First-principles data

Within PBEsol, Nb4VRu intermetallic (P4/mmm, #123) is found to have a lowest zone-centre optic mode frequency (negative when imaginary) of 82.69 cm^-1, a phonon-limited in-plane resistivity ρ_ab at room temperature of 13.51 uOhm cm, a phonon-limited resistivity along the c axis at room temperature of 24.74 uOhm cm, an electron-phonon coupling strength λ of 0.571 and an electronic mean free path at room temperature of 5.458 nm.